DFT results

When monoclinic La$_{6}$GeTe$_{3}$S$_{2}$ [C2/m, #12] is calculated with SevenNet-l3i5 (machine-learned potential), the volume is 31 Å³/atom. When orthorhombic LaAt$_{3}$ [Cmcm, #63] is calculated with r2SCAN+D4, the mean electron mass is 2.00 m_e. When the $\mathrm{v_{Ru}}^{×}$ defect (next to 6 Ru and 8 Ta) in orthorhombic Ta$_{3}$Ru$_{4}$Cu [Pmmm, #47] (32-atom cell) is calculated with PBEsol, the density of states within about 0.4 eV of the Fermi level is 0.451 states/eV per atom. We ran MACE-MPA-0 (machine-learned potential) on trigonal Co$_{2}$PtNi$_{9}$ [P$\bar{3}$m1, #164] and found that its shear modulus (Hill average) is 100.5 GPa, its Young's modulus (Hill average) is 261.5 GPa, its highest zone-centre vibration of the computed cell is 276.3 cm⁻¹, its energy of mixing from PtNi3 and CoNi3 in the Pm-3m structure is 6.253 meV/atom, its Poisson's ratio (Hill average) is 0.302 and its longitudinal speed of sound in a polycrystal is 5.890 km/s. When a (11$\bar{2}$0) slab of hexagonal MnCuGa [P$\bar{6}$m2, #187] (4.1 Å film) is calculated with PBEsol, the work function is 4.6 eV. When CdPbI4 [C2/m] is calculated with HSE06+D3(BJ), the theoretical widest gap near the Fermi level is 2.752 eV and the theoretical gap between filled and empty levels is 2.752 eV. We ran r²SCAN on a (010) slab of orthorhombic Y$_{2}$Ni$_{2}$Ga [Immm, #71] (5.3 Å film) and found that its work function is 3.7 eV. We ran LAK on a (001) slab of cubic SnO$_{2}$ [Fd$\bar{3}$m, #227] (4.5 Å film) and found that its electron affinity is 4.8 eV. When SnO2 (P42/mnm) is measured, the electron affinity is 4.45 eV.